Calculated properties

- Mn at the Σ11 (113)[1-10] symmetric tilt grain boundary in fcc Cu, substituting for Cu, 4.72 solute atoms per nm²: r2SCAN meta-GGA shortest Mn-Cu distance 2.53 Å, Bader charge of the Mn solute 0.72 e, expansion normal to the boundary, relative to the clean one 0.13 Å, magnetic moment of the Mn solute 3.99 μB